Simulation summary

We ran r2SCAN+rVV10//rev-vdW-DF2 on SiH2CH3 adsorbed on Si-terminated CoSi2(111) precovered with 2.7 Me-amd per nm² (1.49 nm² cell, Me-amd: N,N'-dimethylacetamidinate) (remark: the same calculation in rev-vdW-DF2 missed its lab check on clean surfaces; an adsorbed state may be short-lived; the layer has a lower arrangement that the search missed; the clean surface's cell may differ in width) and found that its adsorption energy relative to that on the clean surface (positive = destabilized) is 0.08 eV. When Rh(CO)2 adsorbed on I-precovered Rh(111) with 2.5 I atoms per nm² (supercell area of 1.57 nm²) is calculated with RPBE//rev-vdW-DF2 (remark: the same calculation in rev-vdW-DF2 missed its lab check on clean surfaces; a ligand is bound by another atom than usual; the clean surface's cell may differ in width), the adsorption energy relative to that on the clean surface (positive = destabilized) is 0.12 eV. We ran RPBE//rev-vdW-DF2 on TiI4 on Si-terminated C54 TiSi2(111) with preadsorbed N(CH3)2 (3.7 nm⁻²) (supercell area of 1.36 nm²) (remark: the same calculation in rev-vdW-DF2 missed its lab check on clean surfaces; an adsorbed state may be short-lived; it binds differently on the clean surface) and found that its adsorption energy relative to that on the clean surface (positive = destabilized) is -0.09 eV. We ran optB88-vdW//rev-vdW-DF2 on NH2 adsorbed on Ir(111) precovered with 2.5 Me-amd per nm² (1.61 nm² cell, Me-amd: N,N'-dimethylacetamidinate) (remark: the same calculation in rev-vdW-DF2 missed its lab check on clean surfaces; the clean surface's cell may differ in width) and found that its adsorption energy relative to that on the clean surface (positive = destabilized) is 0.30 eV. We ran r2SCAN+rVV10//rev-vdW-DF2 on CH2 adsorbed on Mo(110) precovered with 2.3 (EtCp) per nm² (1.75 nm² cell) (remark: the same calculation in rev-vdW-DF2 missed its lab check on clean surfaces; the clean surface's cell may differ in width) and found that its adsorption energy relative to that on the clean surface (positive = destabilized) is 0.06 eV. We ran RPBE//rev-vdW-DF2 on MoCl4 on Si-terminated tetragonal MoSi2(112) with 7.3 preadsorbed H atoms per nm² (supercell area of 1.24 nm²) (remark: the same calculation in rev-vdW-DF2 missed its lab check on clean surfaces; it may split as it lands) and found that its adsorption energy relative to that on the clean surface (positive = destabilized) is 0.79 eV. When IrCl3 adsorbate on the Si-terminated (011) surface of IrSi (axis setting b < a < c) precovered with 12.7 H atoms per nm² (supercell area of 1.57 nm²) is calculated with optB88-vdW//rev-vdW-DF2 (remark: the same calculation in rev-vdW-DF2 missed its lab check on clean surfaces; it may split as it lands; a bond is so stretched that an adsorbate may be little more than its pieces; an adsorbed state may be short-lived), the adsorption energy relative to that on the clean surface (positive = destabilized) is 0.78 eV. When SiH2I2 on Si-precovered (14.4 Si/nm²) Ru/Si-terminated CsCl-type RuSi(110) (supercell area of 0.97 nm²) is calculated with r2SCAN+rVV10//rev-vdW-DF2 (remark: the same calculation in rev-vdW-DF2 missed its lab check on clean surfaces; it may split as it lands; it binds differently on the clean surface), the adsorption energy relative to that on the clean surface (positive = destabilized) is 1.54 eV. We ran RPBE//rev-vdW-DF2 on RhCl3 adsorbed on Si-terminated MnP-type RhSi(011) (axes b < a < c) precovered with 8.2 I per nm² (1.58 nm² cell) (remark: the same calculation in rev-vdW-DF2 missed its lab check on clean surfaces; the layer rearranges into a higher form than its reference, and a lower one may exist; an adsorbed state may be short-lived; it may split as it lands) and found that its adsorption energy relative to that on the clean surface (positive = destabilized) is 3.20 eV. We ran rev-vdW-DF2 on HI adsorbed on Si-terminated tetragonal WSi2(112) precovered with 4.8 Cl per nm² (1.24 nm² cell) (remark: this method missed its lab check on clean surfaces; an adsorbed state may be short-lived) and found that its adsorption energy relative to that on the clean surface (positive = destabilized) is 0.16 eV. When AlH(CH3)2 on the CH3-modified Al3Ta(110) slab (aluminum termination, initial CH3 surface density 8.6 per nm²) (supercell area of 1.4 nm²) is calculated with r2SCAN+rVV10//rev-vdW-DF2 (remark: the same calculation in rev-vdW-DF2 missed its lab check on clean surfaces; an adsorbed state may be short-lived; the layer has a lower arrangement that the search missed; it binds differently on the clean surface), the adsorption energy relative to that on the clean surface (positive = destabilized) is 1.38 eV. When Ru(CO)5 on Ru(0001) with 7.5 preadsorbed CO per nm² (supercell area of 1.59 nm²) is calculated with RPBE//rev-vdW-DF2 (remark: the same calculation in rev-vdW-DF2 missed its lab check on clean surfaces; a ligand is bound by another atom than usual; an adsorbed state may be short-lived; it may split as it lands), the adsorption energy relative to that on the clean surface (positive = destabilized) is 2.17 eV. When Ni(dmap) adsorbed on Ni/Si-terminated NiSi(111) precovered with 13.0 Si per nm² (1.54 nm² cell, dmap: 1-dimethylamino-2-propoxide) is calculated with optB88-vdW//rev-vdW-DF2 (remark: the same calculation in rev-vdW-DF2 missed its lab check on clean surfaces; the surface itself rearranges; the search may have missed a lower arrangement of the layer; the clean surface's cell may differ in width), the adsorption energy relative to that on the clean surface (positive = destabilized) is 0.09 eV. We ran r2SCAN+rVV10//rev-vdW-DF2 on Si2H6 on CoSi(100) (Co/Si termination) precovered by N,N′-dimethylacetamidinate at 3.2 per nm² (1.56 nm² cell, Me-amd: N,N'-dimethylacetamidinate) (remark: the same calculation in rev-vdW-DF2 missed its lab check on clean surfaces; it may split as it lands; an adsorbed state may be short-lived; the layer has a lower arrangement that the search missed; the slab's lower magnetic state isn't used; the clean surface's cell may differ in width) and found that its adsorption energy relative to that on the clean surface (positive = destabilized) is 1.30 eV. When SiH3Cl adsorbed on the Si-terminated TaSi2(10-12) surface pre-covered by 9.2 Cl nm⁻² (supercell area of 1.53 nm²) is calculated with rev-vdW-DF2 (remark: this method missed its lab check on clean surfaces; the surface itself rearranges; the layer rearranges into a lower form than its reference; it may split as it lands; may include a further rebuilding of the surface; the layer is metastable; it binds differently on the clean surface), the adsorption energy relative to that on the clean surface (positive = destabilized) is 0.70 eV. When AlI3 on Al/Ni-terminated NiAl(110) with 3.2 preadsorbed CH2CHCH2 per nm² (supercell area of 0.94 nm²) is calculated with optB88-vdW//rev-vdW-DF2 (remark: the same calculation in rev-vdW-DF2 missed its lab check on clean surfaces; the layer rearranges into a higher form than its reference, and a lower one may exist; it may split as it lands), the adsorption energy relative to that on the clean surface (positive = destabilized) is 0.35 eV. When Ru(dmbd)(CO)3 adsorbed on Al-terminated RuAl(100) precovered with 6.2 CH3 per nm² (1.61 nm² cell, dmbd: 2,3-dimethylbutadiene) is calculated with RPBE//rev-vdW-DF2 (remark: the same calculation in rev-vdW-DF2 missed its lab check on clean surfaces; it binds differently on the clean surface), the adsorption energy relative to that on the clean surface (positive = destabilized) is 0.28 eV. We ran optB88-vdW//rev-vdW-DF2 on SiHI2 adsorbed on Si-terminated NbSi2(10-12) precovered with 9.1 Cl per nm² (1.53 nm² cell) (remark: the same calculation in rev-vdW-DF2 missed its lab check on clean surfaces; the surface itself rearranges; the layer rearranges into a higher form than its reference, and a lower one may exist; an adsorbed state may be short-lived; the layer has a lower arrangement that the search missed; the search may have missed a lower arrangement of the layer; may include a further rebuilding of the surface) and found that its adsorption energy relative to that on the clean surface (positive = destabilized) is 0.93 eV. When SiH3SiH2 adsorbed on Ni-terminated δ-Ni2Si(100) (axes b < a < c) precovered with 22.9 Ni per nm² (1.05 nm² cell) is calculated with rev-vdW-DF2 (remark: this method missed its lab check on clean surfaces; a pose with a barely broken bond is lower; an adsorbed state may be short-lived; a bond is so stretched that an adsorbate may be little more than its pieces), the adsorption energy relative to that on the clean surface (positive = destabilized) is -0.15 eV. We ran rev-vdW-DF2 on AlH(CH3)2 adsorbate on the Al-terminated θ-CuAl2(001) surface carrying 2.2 hfac nm⁻² (1.83 nm² cell, hfac: hexafluoroacetylacetonate) (remark: this method missed its lab check on clean surfaces; the layer rearranges into a lower form than its reference; the search may have missed a lower arrangement of the layer; the clean surface's cell may differ in width) and found that its adsorption energy relative to that on the clean surface (positive = destabilized) is 0.09 eV.